The neutral Sc self-interstitial (Sc_{i}) in CaSc2In9 in P4/mmm, tetragonal (vs. pure elements, 24 atoms/cell) was studied in DFT-PBEsol, where its formation energy equals 2.0 eV.
Neutral In on the Al site (In_{Al}) in ordered LiIn0.5Al0.5Se2 in I-42m, tetragonal (vs. pure elements, 40 atoms/cell) was studied in PBEsol+D3 (remark: doubtful: it includes the strain energy of another functional's geometry), where its formation energy equals 0.8 eV.
Neutral P on the Se site (P_{Se}) in CuGePSe in R3m, rhombohedral (vs. pure elements, 28 atoms/cell) was studied in optB88-vdW (remark: doubtful: it includes the strain energy of another functional's geometry), where its formation energy equals 0.3 eV.
Within DFT-HSE06, a neutral I vacancy (V_{I}) (3-fold site) in Zn3PBrI2 in Pm, monoclinic (vs. pure elements, 28 atoms/cell) is found to have a formation energy of 3.0 eV.
A neutral Sb vacancy (V_{Sb}) (site 2 of 4) in In2AlPSb2 in P3m1, trigonal (vs. pure elements, 48 atoms/cell) was studied in DFT-PBEsol (remark: doubtful), where its formation energy equals 1.6 eV.
A neutral Cs vacancy (V_{Cs}) (site 1 of 2) in Cs2BrClF2 in I4mm, tetragonal (vs. pure elements, 30 atoms/cell) was studied in DFT-HSE06 (remark: doubtful: it includes the strain energy of another functional's geometry), where its formation energy equals 5.8 eV.
A neutral Ba vacancy (V_{Ba}) (13-fold site) in Ba2S in P4/nmm, tetragonal (supercell size: 24 atoms, chemical potential limit: S-rich) was studied in DFT-PBEsol, where its formation energy equals -0.8 eV.
Within r2SCAN+SOC, a neutral Zn vacancy (V_{Zn}) in ZnIn2GeO6 in C2/m, monoclinic (vs. pure elements, 40 atoms/cell) is found to have a formation energy of 5.7 eV.
A neutral Sr vacancy (V_{Sr}) (site 2 of 2) in Sr4RuGaO8 in Cmmm, orthorhombic (vs. pure elements, 28 atoms/cell) was studied in r2SCAN+D3(BJ)-ATM (remark: not the ground state), where its formation energy equals 8.4 eV.
Within DFT-r2SCAN, neutral Co on the Ru site (Co_{Ru}) (next to 4 Co, 2 Ge, 2 Ru and 6 Si) in Ru3Co3Ge2Si4 in Amm2, orthorhombic (vs. pure elements, 36 atoms/cell) is found to have a formation energy of 0.5 eV.
A neutral H interstitial in Ba3Sc2WO9 in P-3m1 (30-atom cell, from the pure elements) was studied in DFT-PBEsol, where its formation energy equals 1.1 eV.
Within DFT-r2SCAN, neutral Pt on the Fe site (Pt_{Fe}) in FePt2Ni5 in Cmmm, orthorhombic (vs. pure elements, 32 atoms/cell) is found to have a formation energy of 0.6 eV.
Within DFT-HSE06, a neutral Co vacancy (next to 4 B, 4 Co, 4 Fe and 3 Ni) in Fe4Co3NiB4 in Amm2 (36-atom cell, from the pure elements) (remark: doubtful: it includes the strain energy of another functional's geometry) is found to have a formation energy of 1.7 eV.
A neutral Bi vacancy (V_{Bi}) (next to 2 S and 4 Te) in a sheet of ordered BiSbS0.5Te2.5 (vs. pure elements, 20 atoms/cell) was studied in DFT-r2SCAN (remark: doubtful: the cell, or its vacuum, may be too small for this result), where its formation energy equals 1.7 eV.
A neutral Ga vacancy (V_{Ga}) (site 3 of 4) in ordered In0.125Ga0.875P in Amm2, orthorhombic (vs. pure elements, 32 atoms/cell) was studied in DFT (LDA) (remark: doubtful: it includes the strain energy of another functional's geometry), where its formation energy equals 4.3 eV.
A neutral Cu vacancy (V_{Cu}) (next to 2 Au, 3 Cu and 5 Sn) in AuCu5Sn4 in P1, triclinic (vs. pure elements, 30 atoms/cell) was studied in DFT (LDA) (remark: doubtful: it includes the strain energy of another functional's geometry), where its formation energy equals -0.2 eV.
A neutral N vacancy (site 2 of 6) in ScGa2Al3N6 in P3m1 (36-atom cell, from the pure elements) was studied in DFT-PBEsol, where its formation energy equals 4.2 eV.
A neutral Ir-on-Mg antisite in Mg2IrCu3 in R-3m (24-atom cell, from the pure elements) was studied in DFT-PBEsol, where its formation energy equals 1.4 eV.
Within DFT-r2SCAN, a neutral Cs vacancy (V_{Cs}) in Cs2NiCl5 in I4mm, tetragonal (vs. pure elements, 32 atoms/cell) is found to have a formation energy of 5.7 eV.
Within DFT (LDA), a neutral Zn vacancy (site 2 of 3) in 6H-ZnS in P63mc (36-atom cell, Zn-rich) (remark: doubtful: it includes the strain energy of another functional's geometry) is found to have a formation energy of 4.3 eV.
Within BEEF-vdW, a neutral Pd vacancy (Vac_{Pd}) in V3PdCu in I4mm, tetragonal (vs. pure elements, 25 atoms/cell) (remark: doubtful: it includes the strain energy of another functional's geometry) is found to have a formation energy of 1.7 eV.
Within DFT-r2SCAN, a neutral H interstitial in Sc2IrCo in P4/mmm (32-atom cell, from the pure elements) is found to have a formation energy of -0.8 eV.
A neutral Al vacancy in Zn3Ga3Al in R-3 (28-atom cell, from the pure elements) was studied in DFT-PBEsol (remark: doubtful), where its formation energy equals 0.4 eV.
The neutral Rh self-interstitial (Rh_{i}) in hexagonal close-packed rhodium (vs. pure elements, 36 atoms/cell) was studied in DFT-PBEsol (remark: doubtful), where its formation energy equals 7.7 eV.